Computed values

When GaAlRh2 (R-3m, rhombohedral) (superlattice with 4/4 periodicity) is calculated with r²SCAN, the density of states within about 0.4 eV of the Fermi level is 0.375 states/eV per atom.
When Al2Pt2NiTi (Amm2, orthorhombic) is calculated with r²SCAN+rVV10, the density of states within about 0.4 eV of the Fermi level is 0.644 states/eV per atom.
When CdNiPtTi (I-4m2, tetragonal) is calculated with r²SCAN-L, the density of states within about 0.4 eV of the Fermi level is 0.724 states/eV per atom.
We ran GGA-PBEsol on Co2PtNi3 (Amm2) and found that its density of states within about 0.4 eV of the Fermi level is 1.225 states/eV per atom, its spin polarisation near the Fermi level is -64.79 % and its largest spin moment on one atom is 1.789 μB.
We ran r²SCAN on Co2CaSiGe (I4mm, tetragonal) and found that its density of states within about 0.4 eV of the Fermi level is 0.449 states/eV per atom.
When In2SeS (P4/nmm) (2 + 2 superlattice) is calculated with HSE12s, the density of states within about 0.4 eV of the Fermi level is 0.385 states/eV per atom.
When CuIr2Zr (P4/mmm, tetragonal) is calculated with LDA (remark: doubtful: the average over energy may be far from the value at the Fermi level itself, and can even change the other way), the density of states within about 0.4 eV of the Fermi level is 0.725 states/eV per atom.
When ScLuSe2 (P-6m2, hexagonal) (superlattice with 2/2 periodicity) is calculated with LDA, the density of states within about 0.4 eV of the Fermi level is 0.458 states/eV per atom.
When PbSnPt10 (Pmmm, orthorhombic) (superlattice with 1/1 periodicity) is calculated with GGA-PBEsol, the density of states within about 0.4 eV of the Fermi level is 0.836 states/eV per atom.
We ran GGA-PBEsol on Ag2BiSb (Pma2) (2 + 2 superlattice) and found that its density of states within about 0.4 eV of the Fermi level is 0.383 states/eV per atom.
When VMoGe4 (Cmmm) (1 + 1 superlattice) is calculated with r²SCAN+SOC, the density of states within about 0.4 eV of the Fermi level is 0.367 states/eV per atom.
We ran GGA-PBEsol on purple plague (Al2Au) (Fm-3m, cubic) and found that its density of states within about 0.4 eV of the Fermi level is 0.299 states/eV per atom.
When Ag2PdCdY4 (P4/mmm, tetragonal) (superlattice with 1/1 periodicity) is calculated with HSE, the density of states within about 0.4 eV of the Fermi level is 0.517 states/eV per atom.
We ran HISS on Al4Y6CdMg (P4/mmm, tetragonal) (superlattice with 2/2 periodicity) and found that its density of states within about 0.4 eV of the Fermi level is 0.395 states/eV per atom.
When Pt2FeMg (Pmmm, orthorhombic) is calculated with LDA, the density of states within about 0.4 eV of the Fermi level is 0.670 states/eV per atom, the spin polarisation near the Fermi level is -53.94 % and the largest spin moment on one atom is 2.870 μB.
When In2TeSe (R3m) is calculated with BEEF-vdW, the density of states within about 0.4 eV of the Fermi level is 0.251 states/eV per atom.
We ran LDA on Cr4AsP (P4/nmm) (2 + 2 superlattice) (remark: not the ground state) and found that its density of states within about 0.4 eV of the Fermi level is 1.389 states/eV per atom, its spin polarisation near the Fermi level is 28.64 %, its largest spin moment on one atom is 1.688 μB, its magnetocrystalline anisotropy (positive for an easy axis) is -0.003 meV/atom, its magnetocrystalline anisotropy per volume (positive for an easy axis) is -0.032 MJ/m³ and its orbital moment of the most magnetic element is 0.001 μB.
We ran GGA-PBEsol on Au5Ag5Pt2 (Pmmm, orthorhombic) (superlattice with 1/1 periodicity) and found that its density of states within about 0.4 eV of the Fermi level is 0.375 states/eV per atom.
We ran WC on Nb5V5Pd2 (Pmmm) (1 + 1 superlattice) and found that its density of states within about 0.4 eV of the Fermi level is 1.188 states/eV per atom.
We ran BEEF-vdW on BiAl3Te2 (I4/mmm, tetragonal) and found that its density of states within about 0.4 eV of the Fermi level is 0.341 states/eV per atom.
We ran HISS on CoScBC (Pmm2, orthorhombic) (superlattice with 1/1 periodicity) and found that its density of states within about 0.4 eV of the Fermi level is 0.279 states/eV per atom.
When NiTi2ZrSi4 (Pm, monoclinic) is calculated with LAK, the density of states within about 0.4 eV of the Fermi level is 0.531 states/eV per atom.
We ran r²SCAN on AuNiIr3 (P2/c, monoclinic) (superlattice with 2/2 periodicity) and found that its density of states within about 0.4 eV of the Fermi level is 0.988 states/eV per atom, its spin polarisation near the Fermi level is -12.88 % and its largest spin moment on one atom is 0.833 μB.
When ZrCrV4C2 (Amm2) (1 + 1 superlattice) is calculated with WC, the density of states within about 0.4 eV of the Fermi level is 0.752 states/eV per atom.
We ran WC on Ni2ZrGe2 (I4/mmm, tetragonal) and found that its density of states within about 0.4 eV of the Fermi level is 0.652 states/eV per atom.
We ran GGA-PBEsol on Ni5Cu5Ti2 (Pmmm, orthorhombic) (superlattice with 1/1 periodicity) and found that its density of states within about 0.4 eV of the Fermi level is 0.568 states/eV per atom, its shear modulus (Hill average) is 78.93 GPa, its Young's modulus (Hill average) is 207.9 GPa, its Poisson's ratio (Hill average) is 0.317, its longitudinal speed of sound in a polycrystal is 5.876 km/s and its transverse speed of sound in a polycrystal is 3.042 km/s.
When Zr6Ga2CN (Amm2) (2 + 2 superlattice) is calculated with GGA-PBEsol, the density of states within about 0.4 eV of the Fermi level is 0.643 states/eV per atom.
We ran r²SCAN on Ti10VCr (P-62m) (2 + 2 superlattice) and found that its density of states within about 0.4 eV of the Fermi level is 1.241 states/eV per atom, its spin polarisation near the Fermi level is 14.67 % and its largest spin moment on one atom is 3.326 μB.
We ran r²SCAN on ScLuNAs (P2/m, monoclinic) (superlattice with 1/1 periodicity) and found that its density of states within about 0.4 eV of the Fermi level is 0.182 states/eV per atom.
When Mo3Ta (Immm, orthorhombic) is calculated with GGA-PBEsol, the density of states within about 0.4 eV of the Fermi level is 0.507 states/eV per atom.
We ran rSCAN on RuPdBaGe2 (I-4m2, tetragonal) and found that its density of states within about 0.4 eV of the Fermi level is 0.340 states/eV per atom.
When Fe2WMoTa4 (P4/mmm, tetragonal) (superlattice with 1/1 periodicity) is calculated with HSE12s, the density of states within about 0.4 eV of the Fermi level is 0.644 states/eV per atom, the spin polarisation near the Fermi level is 5.60 % and the largest spin moment on one atom is 2.903 μB.